Simulation summary

formula, space group, case, theory, result
MgCd₂ZnS₃Te, Pm, -, DFT-PBEsol, transverse speed of sound in a polycrystal 2.014 km/s; elastic Debye temperature 231.2 K; hole mass (harmonic mean over directions) 0.313 m_e
Ni₈SnAs₂(001) slab, P1̄, film thickness 12.0 Å, HSE12s, work function 5.0 eV
La₆RuIr₂Rh, R3, "Rhᵢ×, 30-atom host supercell", vdW-DF2, density of states within about 0.4 eV of the Fermi level 0.537 states/eV per atom
MgHg₄Se₅, F222, "As(Se) (site 1 of 3), 1 in every 15 substituted", rSCAN, theoretical gap between filled and empty levels 0.000 eV